{"compound": "Ni3Cu2Al3", "space_group": "P-1", "method": "r²SCAN", "average Bader charge of Ni [e]": -1.19, "average Bader charge of Cu [e]": -0.89, "average Bader charge of Al [e]": 1.78}
{"compound": "KNaCe2S4", "space_group": "Imma", "method": "r2SCAN+rVV10", "average Bader charge of K [e]": 0.79, "average Bader charge of Na [e]": 0.88, "average Bader charge of Ce [e]": 1.88, "average Bader charge of S [e]": -1.36}
{"compound": "Hf2ZrSe6", "space_group": "C2/m", "method": "r2SCAN+rVV10", "average Bader charge of Hf [e]": 2.09, "average Bader charge of Zr [e]": 2.04, "average Bader charge of Se [e]": -1.04}
{"compound": "C4H4IN3", "space_group": "Cmce", "method": "r2SCAN+rVV10", "average Bader charge of C [e]": 0.65, "average Bader charge of H [e]": 0.29, "average Bader charge of N [e]": -1.30, "average Bader charge of I [e]": 0.13}
{"compound": "Au8Al2Ge", "space_group": "C2/m", "method": "r²SCAN", "average Bader charge of Au [e]": -0.56, "average Bader charge of Al [e]": 1.99, "average Bader charge of Ge [e]": 0.50}
{"compound": "Zr2Ti3Ni2", "space_group": "C2/m", "method": "r²SCAN", "average Bader charge of Zr [e]": 1.06, "average Bader charge of Ti [e]": 0.66, "average Bader charge of Ni [e]": -2.05}
{"compound": "BaMg2Cl6", "space_group": "P-31m", "method": "r2SCAN+rVV10", "average Bader charge of Ba [e]": 1.66, "average Bader charge of Mg [e]": 1.74, "average Bader charge of Cl [e]": -0.86}
{"compound": "LiTl2PbBr5", "space_group": "Cmc2_1", "method": "r2SCAN+rVV10", "average Bader charge of Li [e]": 0.90, "average Bader charge of Tl [e]": 0.69, "average Bader charge of Pb [e]": 1.19, "average Bader charge of Br [e]": -0.69}
{"compound": "LiTlPaCl6", "space_group": "P-31c", "method": "r2SCAN+rVV10", "average Bader charge of Li [e]": 0.92, "average Bader charge of Tl [e]": 0.80, "average Bader charge of Pa [e]": 2.50, "average Bader charge of Cl [e]": -0.70}
{"compound": "FrY2F7", "space_group": "Cmmm", "method": "r²SCAN", "average Bader charge of Fr [e]": 0.95, "average Bader charge of Y [e]": 2.41, "average Bader charge of F [e]": -0.82}
{"compound": "Ba2Mg4Sn3Bi", "space_group": "P-4m2", "method": "r²SCAN", "average Bader charge of Ba [e]": 1.26, "average Bader charge of Mg [e]": 1.44, "average Bader charge of Sn [e]": -2.28, "average Bader charge of Bi [e]": -1.43}
{"compound": "Mg2Pt9Bi", "space_group": "P4/mmm", "method": "r²SCAN", "average Bader charge of Mg [e]": 1.66, "average Bader charge of Pt [e]": -0.49, "average Bader charge of Bi [e]": 1.05}